DFT results

| formula | space group | system | theory | electron affinity [eV] |
|---|---|---|---|---|
| MnNi₂S₆ | C2/m | sheet, thickness of 2 layers | MS1 | 5.41 |